DFT results

| crystal | space group | system | method | remark | result |
|---|---|---|---|---|---|
| Be2RuH6 | Fm-3m | - | HSE06 | - | calculated minimum direct energy gap 3.925 eV; hole effective mass (harmonic mean over directions) 0.409 m_0 |
| cubic AlCoNiTi | No. 216 | - | HSE06 | - | calculated E_gap 0.0 eV |
| trigonal ordered Sc0.5Al0.5N | No. 164 | - | PBEsol | - | volume per atom 10 Å³ per atom |
| rhombohedral BiCaO6SbSr | No. 146 | - | r2SCAN+D4 | - | hole effective mass (harmonic mean over directions) 1.372 m_0; maximum zone-centre vibrational frequency of the computational cell 684.7 cm^-1 |
| tetragonal NiPd2Ti | No. 123 | - | r2SCAN | - | formation enthalpy -0.6 eV/atom |
| trigonal ordered HgSe0.5Te0.5 | No. 156 | +2.25% uniaxial strain along [1-100] | PET-OMAD-S (machine-learned potential) | without LO-TO splitting | highest phonon wavenumber at q = 0 (without LO–TO splitting) 168 cm^-1 |
| MoRuNiAl | F-43m | - | RPA@PBEsol | doubtful: it includes the strain energy of another functional's geometry | formation enthalpy -0.2 eV/atom |
| LuGaAl2Se6 | R3m | - | r2SCAN | - | formation enthalpy -1.2 eV/atom |
| TlPbTeBr | R3m | - | DSH | - | calculated E_gap 1.5 eV |
| monoclinic Cs2F4O2W | No. 12 | - | PBEsol | - | volume per atom 19 Å³ per atom |
| orthorhombic BeCdSeTe | No. 25 | +0.5% biaxial strain in the (100) plane | r2SCAN | - | volume per atom 26 Å³ per atom |
| tetragonal CMoV | No. 122 | on the lattice of TiVC | HSE12s | - | N(E) within ~0.4 eV of EF 0.525 states/eV per atom |